{"compound": "surface reaction CNH2* → CNH* + H* over η2-CuAl(001) (Al/Cu termination, b < c < a setting)", "method": "harmonic transition-state theory on optB88-vdW//rev-vdW-DF2", "remark": "the same calculation in rev-vdW-DF2 missed its lab check on barriers", "log10 of the forward rate constant in s⁻¹ (200 °C)": 1.5, "log10 of the forward rate constant in s⁻¹ (300 °C)": 3.6, "log10 of the forward rate constant in s⁻¹ (400 °C)": 5.1, "log10 of the backward rate constant in s⁻¹ (300 °C, per site at unit coverages)": 1.8}
{"compound": "the reaction Ru(tmm)(CO)3* → Ru(CH2C(CH)CH2)(CO)3* + H* on Al-terminated RuAl(100) precovered with 22.3 Ru per nm²", "system": "1.61 nm² cell, tmm: trimethylenemethane", "method": "harmonic transition-state theory on rev-vdW-DF2", "remark": "this method missed its lab check on clean surfaces' barriers; an adsorbed state may be short-lived; it may split as it lands; the program warned about an electronic state; the search may have missed a lower arrangement of the layer; may be too fast, as any rise to the separated fragments isn't counted", "log10 of the forward rate constant in s⁻¹ (200 °C)": 9.8, "log10 of the forward rate constant in s⁻¹ (300 °C)": 10.4, "log10 of the forward rate constant in s⁻¹ (400 °C)": 10.8}
{"compound": "I atom transfer from adsorbed SiHI2 to the Si-terminated Mo5Si3(110) surface, leaving SiHI*", "method": "harmonic transition-state theory on r²SCAN+rVV10//rev-vdW-DF2", "remark": "the same calculation in rev-vdW-DF2 missed its lab check on barriers", "log10 of the forward rate constant in s⁻¹ (200 °C)": 7.4, "log10 of the forward rate constant in s⁻¹ (300 °C)": 8.3, "log10 of the forward rate constant in s⁻¹ (400 °C)": 8.9, "log10 of the backward rate constant in s⁻¹ (300 °C, per site at unit coverages)": 3.1}
{"compound": "the reaction SiH3CH3* → SiH2CH3* + H* on Si-terminated C54-TiSi2(111) precovered with 1.7 C6H6 per nm²", "system": "1.82 nm² cell", "method": "harmonic transition-state theory on rev-vdW-DF2", "remark": "this method missed its lab check on clean surfaces' barriers; an adsorbed state may be short-lived", "log10 of the forward rate constant in s⁻¹ (200 °C)": 11.3, "log10 of the forward rate constant in s⁻¹ (300 °C)": 11.5, "log10 of the forward rate constant in s⁻¹ (400 °C)": 11.7}
{"compound": "the reaction Mo(CH2CHCH2)Cp(CO)2* → Mo(CH2CHCH2)Cp(CO)* + CO* on Mo(321) precovered with 1.8 (Cp) per nm²", "system": "1.67 nm² cell", "method": "harmonic transition-state theory on rev-vdW-DF2", "remark": "this method missed its lab check on clean surfaces' barriers; an adsorbate's ring lies on the surface, and has nearly left its metal; it may split as it lands; may be too fast, as any rise to the separated fragments isn't counted", "log10 of the forward rate constant in s⁻¹ (200 °C)": 8.2, "log10 of the forward rate constant in s⁻¹ (300 °C)": 9.1, "log10 of the forward rate constant in s⁻¹ (400 °C)": 9.8}
{"compound": "ZrCl4* + AlH2* → AlH2Cl* + ZrCl3* on the Al-terminated (110) surface of D0₂₃ ZrAl3", "method": "harmonic transition-state theory on rev-vdW-DF2", "remark": "this method missed its lab check on barriers", "log10 of the forward rate constant in s⁻¹ (200 °C, per site at unit coverages)": 7.5, "log10 of the forward rate constant in s⁻¹ (300 °C, per site at unit coverages)": 8.4, "log10 of the forward rate constant in s⁻¹ (400 °C, per site at unit coverages)": 9.0, "log10 of the backward rate constant in s⁻¹ (300 °C, per site at unit coverages)": 11.0}
{"compound": "CCHCC(ads) → CCHC(ads) + C(ads) on HfSi(210) with Si termination, indexed with axes b < c < a", "method": "harmonic transition-state theory on r²SCAN+rVV10//rev-vdW-DF2", "remark": "the same calculation in rev-vdW-DF2 missed its lab check on barriers", "log10 of the forward rate constant in s⁻¹ (200 °C)": -0.7, "log10 of the forward rate constant in s⁻¹ (300 °C)": 1.7, "log10 of the forward rate constant in s⁻¹ (400 °C)": 3.4}
{"compound": "reaction CH3CH2OH* → CH2CH2OH* + H* on Ir(111) precovered with 1.9 hfac per nm²", "system": "1.61 nm² cell, hfac: hexafluoroacetylacetonate", "method": "harmonic transition-state theory on r²SCAN+rVV10//rev-vdW-DF2", "remark": "the same calculation in rev-vdW-DF2 missed its lab check on clean surfaces' barriers", "log10 of the forward rate constant in s⁻¹ (200 °C)": 6.9, "log10 of the forward rate constant in s⁻¹ (300 °C)": 7.9, "log10 of the forward rate constant in s⁻¹ (400 °C)": 8.6, "log10 of the backward rate constant in s⁻¹ (300 °C, per site at unit coverages)": 6.6}
{"compound": "the reaction CoCp(CO)* → Co(CO)* + (Cp)* on Co/Si-terminated CoSi2(110)", "method": "harmonic transition-state theory on RPBE//rev-vdW-DF2", "remark": "the path may rise further; only an estimate, as no saddle converged", "log10 of the forward rate constant in s⁻¹ (200 °C)": -3.4, "log10 of the forward rate constant in s⁻¹ (300 °C)": -0.5, "log10 of the forward rate constant in s⁻¹ (400 °C)": 1.6, "log10 of the backward rate constant in s⁻¹ (300 °C, per site at unit coverages)": -4.4}
{"compound": "reaction Rh(EtCp)(chd)* → Rh(cyclo[C(CHCH3)CHCHCHCH])(chd)* + H* on Rh(211) precovered with 11.2 H per nm²", "system": "1.78 nm² cell, chd: 1,3-cyclohexadiene", "method": "harmonic transition-state theory on r²SCAN+rVV10//rev-vdW-DF2", "remark": "the same calculation in rev-vdW-DF2 missed its lab check on clean surfaces' barriers; the slab's lower magnetic state isn't used; may be too fast, as any rise to the separated fragments isn't counted", "log10 of the forward rate constant in s⁻¹ (200 °C)": 8.7, "log10 of the forward rate constant in s⁻¹ (300 °C)": 9.4, "log10 of the forward rate constant in s⁻¹ (400 °C)": 9.9, "log10 of the reaction probability per collision from the gas (300 °C, if the layer doesn't block it)": 0.0}
{"compound": "Ta(NH2)I5* dissociation to Ta(NH2)I4* + I* over ε-TaN(10-11) with N termination", "method": "harmonic transition-state theory on optB88-vdW//rev-vdW-DF2", "remark": "the same calculation in rev-vdW-DF2 missed its lab check on barriers; no saddle, as the path falls straight to the products", "log10 of the forward rate constant in s⁻¹ (200 °C)": 12.0, "log10 of the forward rate constant in s⁻¹ (300 °C)": 12.1, "log10 of the forward rate constant in s⁻¹ (400 °C)": 12.1, "log10 of the backward rate constant in s⁻¹ (300 °C, per site at unit coverages)": -18.4}
{"compound": "AlI3* dissociation into AlI2* and I* on Al-terminated Al3Ta(110) with 7.2 preadsorbed Br atoms per nm²", "system": "simulation cell of 1.4 nm² in the surface plane", "method": "harmonic transition-state theory on optB88-vdW//rev-vdW-DF2", "remark": "the same calculation in rev-vdW-DF2 missed its lab check on clean surfaces' barriers; the surface itself rearranges; the layer rearranges into a lower form than its reference; an adsorbed state may be short-lived; the layer has a lower arrangement that the search missed; counts from the reactant's rearranged layer; may include a further rebuilding of the surface; may be too fast, as any rise to the separated fragments isn't counted", "log10 of the forward rate constant in s⁻¹ (200 °C)": 3.6, "log10 of the forward rate constant in s⁻¹ (300 °C)": 5.2, "log10 of the forward rate constant in s⁻¹ (400 °C)": 6.2}
{"compound": "MoO2Cl2* → MoO2Cl* + Cl* step on Si-terminated t-MoSi2(112) at a N(CH3)2 precoverage of 4.0 nm⁻²", "system": "simulation cell of 1.24 nm² in the surface plane", "method": "harmonic transition-state theory on rev-vdW-DF2", "remark": "this method missed its lab check on clean surfaces' barriers; the surface itself rearranges; it may split as it lands; the saddle has no imaginary mode on a rigid slab; may be too fast, as any rise to the separated fragments isn't counted", "log10 of the forward rate constant in s⁻¹ (200 °C)": 10.7, "log10 of the forward rate constant in s⁻¹ (300 °C)": 11.0, "log10 of the forward rate constant in s⁻¹ (400 °C)": 11.3}
{"compound": "splitting of surface-bound SiH2I2 into adsorbed SiH2I and one iodine adatom on the silicon-terminated (112) face of tetragonal WSi2 precovered with 8.0 chlorine atoms per square nanometer", "system": "simulation cell of 1.24 nm² in the surface plane", "method": "harmonic transition-state theory on optB88-vdW//rev-vdW-DF2", "remark": "the same calculation in rev-vdW-DF2 missed its lab check on clean surfaces' barriers; the surface itself rearranges; the layer rearranges into a lower form than its reference; the layer has a lower arrangement that the search missed; counts from the reactant's rearranged layer; the top may be too high, as its layer is in a higher form than the reactant's; may include a further rebuilding of the surface; no saddle, and the path may rise further", "log10 of the forward rate constant in s⁻¹ (200 °C)": -15.6, "log10 of the forward rate constant in s⁻¹ (300 °C)": -10.7, "log10 of the forward rate constant in s⁻¹ (400 °C)": -7.3}
{"compound": "Hf(NH)Br2* + H* -> Hf(NH)Br* + HBr* on Hf/N-terminated HfN (100)", "method": "harmonic transition-state theory on r²SCAN+rVV10//rev-vdW-DF2", "remark": "the same calculation in rev-vdW-DF2 missed its lab check on barriers; freeing the products takes more than this barrier; the path's real top is probably higher; only an estimate, as no saddle converged; a reactant or product has no intact minimum", "log10 of the forward rate constant in s⁻¹ (200 °C, per site at unit coverages)": -17.7, "log10 of the forward rate constant in s⁻¹ (300 °C, per site at unit coverages)": -12.2, "log10 of the forward rate constant in s⁻¹ (400 °C, per site at unit coverages)": -8.3}
{"compound": "N loss from adsorbed MoN(PF3) to give Mo(PF3)* and N* on β-Mo2N(001) with Mo/N termination", "method": "harmonic transition-state theory on rev-vdW-DF2", "remark": "this method missed its lab check on barriers; a ligand is bound by another atom than usual", "log10 of the forward rate constant in s⁻¹ (200 °C)": 3.8, "log10 of the forward rate constant in s⁻¹ (300 °C)": 5.3, "log10 of the forward rate constant in s⁻¹ (400 °C)": 6.4}